DFT results

- CsCaBi (space group Pnma): HSE06 calculated smallest direct band-gap energy E<sub>g</sub>,dir 1.74 eV
- CdCsAs (space group P6<sub>3</sub>/mmc): HSEsol net spin moment 0.00 μ_B/atom